Computed values

Ag4 S5 Te1 (space group #87); DFT-r2SCAN (remark: without LO-TO splitting); top optical phonon: 247 cm⁻¹
Cd1 In1 Sb1 Se1 (space group #160), T = 300 K; r2SCAN+rVV10; median free path (heat carriers): 120 nm; median speed (heat carriers): 1.8 km/s; median lifetime (heat carriers): 64 ps